First-principles data

Formula  Space group  Functional  Volume [Å³/atom]
Mg₃Y₂Sc  P4/mmm  PET-OMAD-S (machine-learned potential)  25.2
Zn₂SnSeS₃  Cm  GGA-PBEsol  22.4